Q: What does r²SCAN give for BReV (Cmcm)?
A: The energy of formation is -0.60 eV/atom.

Q: What does GGA-PBE give for Chevrel-phase BaMo$_6$S$_8$?
A: The net moment is 0.00 μB/atom.

Task: estimate the GGA-PBE result for Mg$_7$O$_9$V$_2$ (P$\bar{3}$1m).
Answer: volume 9.7 Å³/atom

Q: What does r²SCAN give for Na2Mn3Cl8 (R-3m)?
A: The net moment is 0.38 μB/atom.